Calculated properties

[rev-vdW-DF2] tetragonal MgGe2O3 (P4mm, No. 99): hole mass (harmonic mean over directions) = 1.344 m_e
[DFT-PBE] monoclinic TaNbO5 (Pm, No. 6), +2% biaxial strain in the (010) plane (remark: doubtful): hole mass (harmonic mean over directions) = 2.191 m_e
[DFT-PBEsol] monoclinic TiSi2O6 (C2, No. 5), -1% biaxial strain in the (100) plane: hole mass (harmonic mean over directions) = 2.783 m_e
[DFT-PBE] orthorhombic Al3As2Sb (Imm2, No. 44), +1.12% shear strain between [100] and [001] (remark: doubtful): hole mass (harmonic mean over directions) = 0.205 m_e
[optB86b-vdW] monoclinic ordered Sn0.125Si0.875C (Pm, No. 6): hole mass (harmonic mean over directions) = 0.662 m_e
[DFT-PBE] Sc7InN8 (P2/m), -1.2% uniaxial strain along [001]: hole mass (harmonic mean over directions) = 0.423 m_e, energy relative to the unstrained cell = 2.014 meV/atom, uniaxial stress, positive in tension = -4.387 GPa
[DFT-PBEsol] tetragonal ordered In0.5Al0.5N (P-4m2, No. 115): hole mass (harmonic mean over directions) = 0.333 m_e, shear modulus (Hill average) = 78.79 GPa, Young's modulus (Hill average) = 204.2 GPa, elastic constant C11 = 303.8 GPa, elastic constant C12 = 61.06 GPa
[DFT-PBEsol] orthorhombic Rb2S3 (Cmc21, No. 36), on the lattice of K2S3 (remark: doubtful): hole mass (harmonic mean over directions) = 1.928 m_e
[GFN1-xTB (tight binding)] orthorhombic ordered Mo0.75W0.25S2 (Imm2, No. 44), +1.5% uniaxial strain along [100] (remark: doubtful: it relaxed to a cell whose proportions differ from the given one's by over 8%): hole mass (harmonic mean over directions) = 0.914 m_e, energy relative to the unstrained cell = 1.804 meV/atom, uniaxial stress, positive in tension = 2.153 GPa
[DFT (r2SCAN)] SnSiO4 (C2), at 2 GPa (remark: doubtful): hole mass (harmonic mean over directions) = 5.414 m_e
[DFT-PBE] tetragonal ordered Ge0.5Si0.5O2 (I-4, No. 82), -1% uniaxial strain along [100] (remark: doubtful): hole mass (harmonic mean over directions) = 5.023 m_e
[rSCAN] BiSb3Se3Te3, 2D slab: hole mass (harmonic mean over directions) = 0.494 m_e
[DFT (LDA)] InAlO3 (R3m), on the lattice of GaAlO3 (remark: doubtful): hole mass (harmonic mean over directions) = 1.361 m_e
[DFT-PBEsol] trigonal LuCuNCl (P3m1, No. 156): hole mass (harmonic mean over directions) = 1.993 m_e
[DFT-PBEsol] MgZnO2 (Pmc21), -1.6% uniaxial strain along [100] (remark: doubtful): hole mass (harmonic mean over directions) = 0.982 m_e
[GLLB-SC] orthorhombic Ge2N2O (Cmc21, No. 36), -1.5% uniaxial strain along [001]: hole mass (harmonic mean over directions) = 1.730 m_e
[r2SCAN+D3(BJ)] hexagonal ScB5N6 (P-62m, No. 189), on the lattice of AlB5N6 (remark: doubtful): hole mass (harmonic mean over directions) = 1.903 m_e
[DFT-PBE] rhombohedral Y2ScBiO6 (R3, No. 146): hole mass (harmonic mean over directions) = 2.463 m_e
[DFT-PBEsol] trigonal ordered Mg0.25Zn0.75S0.5Se0.5 (P3m1, No. 156), +1% uniaxial strain along [1-100]: hole mass (harmonic mean over directions) = 0.416 m_e, energy relative to the unstrained cell = 0.433 meV/atom, uniaxial stress, positive in tension = 0.727 GPa
[PBE+D3(BJ)] trigonal ordered MoS0.5Se1.5 (P3m1, No. 156): hole mass (harmonic mean over directions) = 0.887 m_e
[DFT-PBE] orthorhombic ordered PbS0.25Se0.25Te0.5 (Pmm2, No. 25), -1.6% biaxial strain in the (010) plane (remark: doubtful): hole mass (harmonic mean over directions) = 0.112 m_e
[DFT-PBEsol] Cs2Tl2I3Cl3 (R3m), +1% biaxial strain in the (0001) plane, other dimensions held: hole mass (harmonic mean over directions) = 0.684 m_e, energy relative to the unstrained cell = 0.619 meV/atom, mean in-plane stress, positive in tension = 0.354 GPa
[rev-vdW-DF2] trigonal SbBN2 (P-3m1, No. 164): hole mass (harmonic mean over directions) = 0.593 m_e, shear modulus (Hill average) = 35.99 GPa, Young's modulus (Hill average) = 91.99 GPa, elastic constant C11 = 359.9 GPa, elastic constant C12 = 119.5 GPa
[PBE+D3(BJ)] monoclinic AuGaCl4 (C2/m, No. 12) (remark: doubtful): hole mass (harmonic mean over directions) = 3.266 m_e